Calculated properties

1. CdMg3Sb8 [C222], temperature: 300: Boltzmann equation in r2SCAN+rVV10 mean κ_lat at room temperature obtained by solving the phonon Boltzmann equation with r2SCAN force constants 2.11 W/m·K, lattice thermal conductivity along the least conductive direction at room temperature (BTE, r2SCAN) 1.59 W/m·K, highest-to-lowest directional ratio of lattice thermal conductivity κ_l at room temperature obtained by solving the BTE with r2SCAN force constants 1.65, ⟨Γ/ω⟩ (phonon BTE, r2SCAN, 300 K) 1.33 %, wave-like tunneling fraction of the lattice thermal conductivity at room temperature from the Boltzmann transport equation with r2SCAN 3.54 %